Simulation summary

ScVAu4 [P4/mmm], (110) surface, 9.7 Å film by HSE (remark: doubtful: it includes the strain energy of another functional's geometry) → surface formation energy 1.06 J/m²
ordered In₀.₈Ga₀.₂As₀.₄Sb₀.₆ [I4̄m2], (100) slab, 8.9 Å thick by r2SCAN+D3(BJ) (remark: doubtful: it includes the strain energy of another functional's geometry) → surface formation energy 0.57 J/m²
ordered Sc₀.₂₅In₀.₂₅Ga₀.₅N [C2/m], (010) slab, 7.8 Å thick by r²SCAN → surface formation energy 2.11 J/m²
Pb3 S1 Se2 [P2₁/m], (010) slab, 4.3 Å thick by TPSS (remark: doubtful: it includes the strain energy of another functional's geometry) → surface formation energy 0.19 J/m²
Ca4 La1 [R3̄m], (112̄0) slab, 3.8 Å thick by vdW-DF-C09 (remark: doubtful: it includes the strain energy of another functional's geometry) → surface formation energy 0.93 J/m²
Fe2 La1 Si1 [R3̄m], (112̄0) slab, 6.1 Å thick by PET-OMat-S (machine-learned potential) → surface formation energy 1.48 J/m²
Ta2Nb3Ru [Cmmm], (010) surface, 20.4 Å film by optB88-vdW (remark: doubtful: it includes the strain energy of another functional's geometry) → surface formation energy 2.53 J/m²
perovskite LuGaO₃ [Pnma], (100) slab, 11.0 Å thick by HISS (remark: doubtful: it includes the strain energy of another functional's geometry) → surface formation energy 1.48 J/m²